DFT results

(010) AuBaBiSe₃ surface in P2₁/m, #11, thickness t = 6.4 Å
functional: r2SCAN
remark: doubtful: the cells may differ in a second way, such as a distortion that only some of them made, so their differences needn't come from the stated change
ionization potential: 4.45 eV

(112̄0) CrN₄Ti₂Zr surface in R3m, #160, thickness t = 7.6 Å
functional: BLYP
calculated band-gap energy: 0.00 eV

BiFe₂O₆Sn in R3, #146
functional: HLE17
remark: not the ground state
D(E) averaged from about 0.4 eV below to about 0.4 eV above EF: 0.382 states/eV per atom
spin polarization around the Fermi energy: -100 %
maximum site-projected spin moment: 3.893 μ_B

Al₈Fe₅ in I4̄3m, #217, zinc incorporated on the iron sublattice (13-fold site), 1 out of 10
functional: r2SCAN
substitutional energy: 0.70 eV